Computed values

## underdense amorphous InGaZnO₄ of density 4.75 g/cm³, O atom (bonded to 1 In and 2 Ga; 2.24 Å from the defect) at an O vacancy holding one H (charge -1; as H on metal; the missing O was bonded to 1 In and 2 Ga; nearest metals Ga at 1.6 Å, Ga at 1.8 Å, In at 2.3 Å, Zn at 3.2 Å and Zn at 3.2 Å)
r²SCAN results
remark: not checked against measurements; a learned potential made the glass; metals trap two of the electrons, and in HSE06 such forms are almost never as stable as charge +1; without the cell's charged background, about 0.2 eV higher per unit of positive charge; with the core hole its sign may differ
initial-state O 1s core-level shift (CLS) from the mean O binding energy in the defect-free film: -0.04 eV
initial-state O 1s core-level shift (CLS) from the same atom's binding energy in the pristine structure: -0.04 eV

## amorphous In-Ga-Zn-O (In:Ga:Zn = 1:1:2), O atom (bonded to 3 Zn; 3.03 Å from the defect) at interstitial H (charge -1; as H on metal; nearest metals Zn at 1.7 Å, Zn at 1.8 Å, Ga at 2.2 Å, Zn at 2.9 Å and Zn at 3.1 Å)
r²SCAN results
remark: not checked against measurements; a learned potential made the glass; usually not the lowest form at this charge; includes a lasting rearrangement of the glass; without the cell's charged background, about 0.2 eV higher per unit of positive charge; with the core hole its sign may differ
initial-state O 1s core-level shift (CLS) from the mean O binding energy in the defect-free film: -0.64 eV
initial-state O 1s core-level shift (CLS) from the same atom's binding energy in the pristine structure: 0.03 eV